First-principles data

orthorhombic lanthanum yttriate | HSE06 hybrid DFT | electronic contribution to the dielectric constant: 4.00 | refractive index (RI): 2.00 | optical birefringence: 0.056 | reflectance in the transparent region below the gap: 0.111 | clamped-ion polarisability: 9.12 Å³ per formula unit